| Formula | Symmetry | System | Functional | Result | expt. |
|---|---|---|---|---|---|
| MgTl2As2 | #166 | - | PET-MAD-S 1.6 (machine-learned potential) | Hill-averaged shear modulus G_H 19.41 GPa; polycrystalline Young's modulus (Hill) 50.89 GPa; elastic constant C11 73.01 GPa; elastic constant C12 28.38 GPa; elastic constant C13 30.33 GPa; elastic constant C33 80.46 GPa | - |
| Zr3Ge3N8 | #146 | - | PET-OMat-S (machine-learned potential) | Hill-averaged shear modulus G_H 52.08 GPa; polycrystalline Young's modulus (Hill) 135.9 GPa; elastic constant C11 154.7 GPa; elastic constant C12 70.90 GPa; elastic constant C13 86.26 GPa; elastic constant C33 301.0 GPa | - |
| Mn6IrNi | #187 | - | MACE-MPA-0 (machine-learned potential) | Hill-averaged shear modulus G_H 101.8 GPa; polycrystalline Young's modulus (Hill) 249.6 GPa; elastic constant C11 337.5 GPa; elastic constant C12 96.99 GPa; elastic constant C13 44.38 GPa; elastic constant C33 324.8 GPa | - |
| Pb4SSeTe2 | #10 | - | MACE-MPA-0 (machine-learned potential) | Hill-averaged shear modulus G_H 21.54 GPa; polycrystalline Young's modulus (Hill) 55.11 GPa | - |
| ZnHgSTe | #156 | - | Stillinger-Weber (force field) | Hill-averaged shear modulus G_H 23.84 GPa; polycrystalline Young's modulus (Hill) 63.71 GPa; elastic constant C11 98.85 GPa; elastic constant C12 51.11 GPa; elastic constant C13 45.31 GPa; elastic constant C33 102.2 GPa | - |
| WC-type tantalum monocarbide | #187 | - | SevenNet-0 (machine-learned potential) | Hill-averaged shear modulus G_H 108.4 GPa; polycrystalline Young's modulus (Hill) 287.9 GPa; relative energy E_rel (reference: P-62m structure) -30.78 meV/atom | TaC (Fm-3m): shear modulus 221 GPa, Young's modulus 550 GPa |
| SnSi9 | #119 | - | PET-OMAD-S (machine-learned potential) | Hill-averaged shear modulus G_H 41.18 GPa; polycrystalline Young's modulus (Hill) 105.5 GPa; elastic constant C11 143.2 GPa; elastic constant C12 38.20 GPa; elastic constant C13 60.31 GPa; elastic constant C33 120.1 GPa | - |
| LaYAu2Bi4 | #99 | - | PET-OMat-S (machine-learned potential) | Hill-averaged shear modulus G_H 17.76 GPa; polycrystalline Young's modulus (Hill) 48.19 GPa; elastic constant C11 81.54 GPa; elastic constant C12 41.30 GPa; elastic constant C13 47.37 GPa; elastic constant C33 71.03 GPa | - |
| InGaNAs | #8 | - | PET-MAD-S 1.6 (machine-learned potential) | Hill-averaged shear modulus G_H 39.82 GPa; polycrystalline Young's modulus (Hill) 103.8 GPa; Poisson's ratio from the Hill-averaged bulk and shear moduli 0.304; H_V (empirical estimate) 6.012 GPa; polycrystalline longitudinal sound velocity 4.858 km s⁻¹; v_t (polycrystal) 2.580 km s⁻¹ | - |
| indium(III) antimonide | #216 | in the GaSb lattice | PET-OMat-S (machine-learned potential) | Hill-averaged shear modulus G_H 7.21 GPa; polycrystalline Young's modulus (Hill) 21.04 GPa; elastic constant C11 87.04 GPa; elastic constant C12 81.98 GPa; elastic constant C44 14.07 GPa; Poisson's ratio from the Hill-averaged bulk and shear moduli 0.458 | unstrained InSb (sphalerite, F-43m): Poisson's ratio 0.27; unstrained InSb (zincblende, F-43m): shear modulus 24.2 GPa (isotropic polycrystal average), Young's modulus 61.9 GPa (isotropic polycrystal average) |
| wurtzite aluminum arsenide | - | - | PBEsol | Hill-averaged shear modulus G_H 37.86 GPa; polycrystalline Young's modulus (Hill) 96.68 GPa; elastic constant C11 128.0 GPa; elastic constant C12 50.60 GPa; elastic constant C13 36.67 GPa | AlAs (F-43m): shear modulus 44 GPa, Young's modulus 116 GPa |
| Ga2AsSb | #115 | in the In2AsSb lattice | PET-OMAD-S+D3(BJ) (machine-learned potential) | Hill-averaged shear modulus G_H 26.49 GPa; polycrystalline Young's modulus (Hill) 55.42 GPa; elastic constant C11 58.27 GPa; elastic constant C12 -1.90 GPa; elastic constant C13 5.89 GPa; elastic constant C33 46.87 GPa | - |
| AgAlSSe | #160 | - | MACE-MPA-0 (machine-learned potential) | Hill-averaged shear modulus G_H 10.36 GPa; polycrystalline Young's modulus (Hill) 28.89 GPa; elastic constant C11 61.47 GPa; elastic constant C12 35.34 GPa; elastic constant C13 37.51 GPa; elastic constant C33 69.64 GPa | - |
| Cd2ZnTe3 | #119 | - | vdW-DF2 | Hill-averaged shear modulus G_H 8.88 GPa; polycrystalline Young's modulus (Hill) 24.24 GPa; elastic constant C11 51.38 GPa; elastic constant C12 15.64 GPa; elastic constant C13 24.62 GPa | - |
| HgZnSeTe | #160 | - | MACE-MPA-0 (machine-learned potential) | Hill-averaged shear modulus G_H 16.49 GPa; polycrystalline Young's modulus (Hill) 43.64 GPa; elastic constant C11 67.80 GPa; elastic constant C12 29.71 GPa; elastic constant C13 25.45 GPa; elastic constant C33 73.62 GPa | - |
| VNbC2 | #123 | in the TaNbC2 lattice | PET-MAD-S 1.6 (machine-learned potential) | Hill-averaged shear modulus G_H 126.2 GPa; polycrystalline Young's modulus (Hill) 320.0 GPa; elastic constant C11 391.1 GPa; elastic constant C12 173.9 GPa; elastic constant C13 120.2 GPa; elastic constant C33 461.8 GPa | - |
| CsCl-type CoFe | - | - | EAM (force field) | Hill-averaged shear modulus G_H 68.39 GPa; polycrystalline Young's modulus (Hill) 183.0 GPa; elastic constant C11 221.9 GPa; elastic constant C12 171.0 GPa; elastic constant C44 129.1 GPa | - |
| YGaAl2N4 | #12 | - | PET-OMAD-S (machine-learned potential) | Hill-averaged shear modulus G_H 122.0 GPa; polycrystalline Young's modulus (Hill) 303.6 GPa; Poisson's ratio from the Hill-averaged bulk and shear moduli 0.243; polycrystalline longitudinal sound velocity 8.082 km s⁻¹; v_t (polycrystal) 4.706 km s⁻¹; Debye temperature from elastic wave velocities 718.6 K | - |
| MgCo6Si6 | #191 | - | SevenNet-l3i5 (machine-learned potential) | Hill-averaged shear modulus G_H 82.34 GPa; polycrystalline Young's modulus (Hill) 216.1 GPa; elastic constant C11 270.6 GPa; elastic constant C12 112.9 GPa; elastic constant C13 129.2 GPa; elastic constant C33 518.8 GPa | - |
| Eu2AgCuP2 | #187 | - | MACE-MPA-0 (machine-learned potential) | Hill-averaged shear modulus G_H 34.12 GPa; polycrystalline Young's modulus (Hill) 87.39 GPa; elastic constant C11 132.5 GPa; elastic constant C12 59.85 GPa; elastic constant C13 36.82 GPa; elastic constant C33 87.01 GPa | - |
| CdZnSiTe4 | #39 | - | PET-OMat-S (machine-learned potential) | Hill-averaged shear modulus G_H 14.91 GPa; polycrystalline Young's modulus (Hill) 37.41 GPa; largest normal-mode wavenumber at the simulation cell's Brillouin-zone center 361.2 cm⁻¹; total-energy difference E − E(ordered I-4) 1.772 meV/atom | - |
| zinc-blende gallium(III) phosphide | - | - | PBE | Hill-averaged shear modulus G_H 49.12 GPa; polycrystalline Young's modulus (Hill) 120.3 GPa; elastic constant C11 119.0 GPa; elastic constant C12 49.53 GPa; elastic constant C44 61.93 GPa | shear modulus 56 GPa (polycrystal, 298 K), Young's modulus 142 GPa, C11 141.2 GPa (zincblende, single crystal, 300 K, n-type, 1-8e16 cm-3), C12 62.5 GPa (cubic, single crystal), C44 70.47 GPa (zincblende, single crystal, 300 K, n-type, 1-8e16 cm-3) |
| ZrWC2 | #25 | - | PET-MAD-S 1.6 (machine-learned potential) | Hill-averaged shear modulus G_H 137.1 GPa; polycrystalline Young's modulus (Hill) 349.5 GPa; Poisson's ratio from the Hill-averaged bulk and shear moduli 0.274; polycrystalline longitudinal sound velocity 6.492 km s⁻¹; v_t (polycrystal) 3.621 km s⁻¹; Debye temperature from elastic wave velocities 526.2 K | - |
| CoAl2 | #164 | - | SevenNet-0 (machine-learned potential) | Hill-averaged shear modulus G_H 29.56 GPa; polycrystalline Young's modulus (Hill) 83.90 GPa; elastic constant C11 213.3 GPa; elastic constant C12 151.9 GPa; elastic constant C13 142.5 GPa; elastic constant C33 262.8 GPa | - |
| MgHg2ZnSe4 | #25 | - | PBEsol | Hill-averaged shear modulus G_H 16.63 GPa; polycrystalline Young's modulus (Hill) 45.20 GPa; Poisson's ratio from the Hill-averaged bulk and shear moduli 0.359; polycrystalline longitudinal sound velocity 3.458 km s⁻¹; v_t (polycrystal) 1.624 km s⁻¹; Debye temperature from elastic wave velocities 182.4 K | - |
| Ta3W2C5 | #139 | - | PET-OMAD-S (machine-learned potential) | Hill-averaged shear modulus G_H 148.2 GPa; polycrystalline Young's modulus (Hill) 386.2 GPa; elastic constant C11 526.6 GPa; elastic constant C12 298.9 GPa; elastic constant C13 173.6 GPa; elastic constant C33 597.2 GPa | - |
| Sr2InNbN4 | #12 | - | PET-MAD-S 1.6+D3(BJ) (machine-learned potential) | Hill-averaged shear modulus G_H 92.92 GPa; polycrystalline Young's modulus (Hill) 232.4 GPa | - |
| diphosphorus triselenide | #166 | - | PET-OMat-S+D3(BJ) (machine-learned potential) | Hill-averaged shear modulus G_H 20.81 GPa; polycrystalline Young's modulus (Hill) 52.52 GPa; elastic constant C11 96.17 GPa; elastic constant C12 30.70 GPa; elastic constant C13 18.68 GPa; elastic constant C33 39.01 GPa | - |
| InGaAlSb3 | #156 | - | PET-OMat-S (machine-learned potential) | Hill-averaged shear modulus G_H 22.14 GPa; polycrystalline Young's modulus (Hill) 56.49 GPa; elastic constant C11 72.85 GPa; elastic constant C12 30.20 GPa; elastic constant C13 21.32 GPa; elastic constant C33 86.37 GPa | - |
| Sc6Y2CN | #225 | - | PET-OMat-S (machine-learned potential) | Hill-averaged shear modulus G_H 24.66 GPa; polycrystalline Young's modulus (Hill) 66.32 GPa; elastic constant C11 97.00 GPa; elastic constant C12 58.29 GPa; elastic constant C44 29.00 GPa | - |
| Sn6GeSi9 | #160 | - | PET-MAD-S 1.6 (machine-learned potential) | Hill-averaged shear modulus G_H 32.25 GPa; polycrystalline Young's modulus (Hill) 82.45 GPa; elastic constant C11 109.8 GPa; elastic constant C12 38.09 GPa; elastic constant C13 34.49 GPa; elastic constant C33 125.0 GPa | - |
| RuMo5N6 | #164 | - | PET-OMat-S (machine-learned potential) | Hill-averaged shear modulus G_H 179.2 GPa; polycrystalline Young's modulus (Hill) 454.8 GPa; elastic constant C11 473.8 GPa; elastic constant C12 211.5 GPa; elastic constant C13 234.9 GPa; elastic constant C33 699.8 GPa | - |